With r2SCAN+rVV10//rev-vdW-DF2, we obtain for the reaction Ni(Me-amd)* → Ni* + Me-amd* on Ni/Si-terminated NiSi(111) (Me-amd: N,N'-dimethylacetamidinate) (remark: the same calculation in rev-vdW-DF2 missed its lab check) an activation barrier from the adsorbed reactant of 0.65 eV. Calculations on solid Ga(acac)(Me)2 (molecular crystal, space group P-1, Z = 2 in the primitive cell, hypothetical structure based on the In analogue) with PBE0-D4//rev-vdW-DF2 (remark: the same calculation in rev-vdW-DF2 missed its lab check on differences between like compounds; melting and decomposition are ignored; this method overstates metal-organics' vapor pressures, on average over tenfold) yield a log10 of the vapor pressure in Pa (-50 °C) of -1.0, a log10 of the vapor pressure in Pa (0 °C) of 2.2, a log10 of the vapor pressure in Pa (25 °C) of 3.4, a log10 of the vapor pressure in Pa (50 °C) of 4.4 and a sublimation temperature at a vapor pressure of 1 Torr of 271 K. Calculations on wurtzite GaN doped with Hf (6.25% of cation sites), charge-compensated by cation vacancies (2.08% of cation sites) (cell and ions relaxed to zero stress, single Ga44Hf3N48 SQS cell) with r2SCAN+rVV10 (remark: this method missed its lab check) yield an optical permittivity perpendicular to c of 5.50 and an optical permittivity along c of 5.67. Calculations on slip by 1/3[1-100] on (0001) in Si in P6_3/mmc, #194 (slip between the closely spaced atomic planes (glide set)) with LDA on r2SCAN geometries (remark: not checked against measurements) yield a unstable stacking fault energy (relaxed only along the normal) of 1784 mJ/m² and a fault energy after the whole slip (relaxed only along the normal) of -26.9 mJ/m². Calculations on O atom occupying an interstitial site at the asymmetric Σ23 (5 -14 3)/(-5 -13 6) interface between bcc Mo grains misoriented by 40.5° (site ranked 82 of 86 by stability with a machine-learned interatomic potential (1 = most stable), 0.66 solute atoms/nm²) with GGA-PBEsol (remark: not checked against measurements) yield a segregation energy from its most stable site in bulk Mo (negative if bound) of -0.39 eV. With LDA on r2SCAN+rVV10 geometries, we obtain for a short-circuited Mo(110)/Hf0.5Zr0.5O2(001)/Mo(110) capacitor with a polar Pca2_1 film (t = 8 cation layers, ordered alloy, bcc Mo strained to film, monodomain, abrupt interfaces, P = 0 for cubic fluorite, +1/2 F per outermost cation at top interface, P down (away from top)) (remark: not checked against measurements) a shift of the top interface's electron barrier from the stoichiometric interface's of -0.21 eV. With r2SCAN with a full core hole, we obtain for an O atom (neighbours Zn at 1.89 Å (which has 4 O), Zn at 1.92 Å (4 O), Zn at 2.03 Å (4 O), Ga at 2.07 Å (5 O)) in a-In–Ga–Zn–O with cation ratio In:Ga:Zn = 1:3:2 (pristine structure from quench run 4, 1 eV line broadening, absolute energy scale set by the measured peak of ZnO) (remark: such values missed their lab check; a learned potential made the glass) an onset of the O K-edge absorption (where the cross-section reaches 0.25 Mb) of 532.40 eV, a centroid of the O K-edge absorption (over 528 to 548 eV) of 539.08 eV, a peak energy of the O K-edge absorption (1st of 3 peaks) of 534.3 eV, a peak energy of the O K-edge absorption (2nd of 3 peaks) of 539.5 eV and a peak energy of the O K-edge absorption (3rd of 3 peaks) of 541.0 eV. Calculations on the NiSi2(112) surface (fluorite-type, no reconstruction, stepped surface with (111) terraces ending in a full Si-Ni-Si layer, edge termination ranked second in stability by PBEsol at the midpoint of the chemical potential range, minimum coordination number 5 (on Si), 1 extra Si atom per period with respect to the crystal and its terraces) with r2SCAN+rVV10 on rescaled PBEsol geometries (remark: not checked against measurements) yield a work function of 4.82 eV. Calculations on the reaction [C11H19O2]* + Ru(tmm)(CO)3 → [C11H19O2]Ru(tmm)(CO)2* + CO (Ru(tmm)(CO)3 = tricarbonyl(trimethylenemethane)ruthenium) at a full inhibitor layer of 2,2,6,6-tetramethyl-3,5-heptanedione (enol) (bound by Hthd + NH2* → C11H19O2* + NH3; 1.7 per nm²) on amorphous Si3N4 with 4.3 NH2 and 4.3 NH per nm² (1.16 nm² cell) with r2SCAN+rVV10 (remark: not checked against measurements; an unconfirmed saddle; its edge-sharing tetrahedra may be unusually reactive; one patch of a glass that a learned potential made; the slab has a lower form) yield a transition-state energy (relative to the separated reactants) of 2.06 eV and an activation barrier (from the adsorbed state) of 2.58 eV. Calculations on a shorted capacitor of wurtzite Al0.67Sc0.33N (0001) between Ti-ended TiN(111) electrodes (8 cation planes thick, ordered alloy with zigzag chains of the rarer cation, at +1% biaxial strain, rock-salt TiN strained to fit the film, abrupt single-domain model) with RPBE on r2SCAN+rVV10 geometries (remark: not checked against measurements) yield an out-of-plane electric field in the film (negative if it opposes the polarization) of 5.6 MV/cm. With r2SCAN + Landauer transport, we obtain for the contact between (111)-oriented fcc Cu and (110)-oriented CsCl-type RuAl (written bottom/top, 12:5 surface unit cells matched, mismatch strain up to 1.9%, each crystal twisted by 5° from the previous one (close-packed rows)) (remark: this method missed its lab check on sharp joins of pure metals; an idealized interface; it has moments that may be an artifact) a specific resistance of one spin channel alone (spin up) of 2.12 fΩ m² and a specific resistance of one spin channel alone (spin down) of 2.02 fΩ m². Calculations on anatase TiO2 ((001) film at -3% biaxial strain, space group I41/amd, the ideal anatase cell's axes a ≤ b) with r2SCAN+rVV10 (remark: not checked against measurements) yield a lattice constant a of 3.662 Å, a lattice constant b of 3.662 Å, a lattice constant c of 9.999 Å and a volume per formula unit of 33.52 Å³. With r2SCAN-D4/SMD//B3LYP-D4, we obtain for the aqueous reaction with reactants HF and Si(GeH3)3(OSiH3) and products SiF(GeH3)2(OSiH3) and GeH4 (non-ionized species at 1 mol·L⁻¹ in pure water, solvent not modeled explicitly) (remark: checked against only a few measurements; the continuum hydrates HF too weakly) a Gibbs energy of reaction at 25 °C of -115.8 kJ/mol. With optB88-vdW//r2SCAN+rVV10, we obtain for the reaction [C2H3O2]* + RuCp2 → C5H5* + [C2H3O2]Ru(C5H5) (RuCp2 = bis(cyclopentadienyl)ruthenium) at a full inhibitor layer of acetic acid (bound by AcOH + OH* → C2H3O2* + H2O; 0.7 per nm²) on methylated a-SiO2 slab modeling SiOCH, bearing 2.8 Si-CH3 groups and 1.4 OH groups per nm² (1.45 nm² surface unit cell) (remark: not checked against measurements; one patch of a glass that a learned potential made; the slab may have a lower form) a reaction energy (from the separated reactants to the separated products) of 2.56 eV. Calculations on the aqueous cleavage of the In-N bond of In(OH)2(H2O)-NH2 (a cluster model of InN) by water (3 further explicit waters, in pure water, hydrolysis) with ωB97M-V/C-PCM//B3LYP-D4 (remark: this method missed its lab check; the change with temperature is unreliable; the metal has fewer neighbors than in many solids, so may react far more easily than its film; the metal may hold too few waters; ωB97M-V's barriers on metals are below measured ones) yield a log10 of the Eyring rate per bond in s⁻¹ (80 °C, in pure water) of 6.5 and a log10 of the Eyring rate per bond in s⁻¹ (160 °C, in pure water) of 6.8. Calculations on polar orthorhombic (Pca21) HfO2 with Er on 6.25% of the cation sites and compensating vacancies on 1.56% of the O sites (stress-free, one quasi-random Hf30Er2O63 cell) with r2SCAN+rVV10 yield a mean Born effective charge of Er of 3.91 e, a mean Born effective charge of Hf of 5.17 e and a mean Born effective charge of O of -2.59 e.